| compound | symmetry | functional | result |
|---|---|---|---|
| BAlN2 | No. 156 | PET-MAD-S 1.6 (machine-learned potential) | formation energy -1.11 eV atom⁻¹ |
| AlBAs2 | R3m | PBE+D3 | calculated min. direct gap 0.516 eV |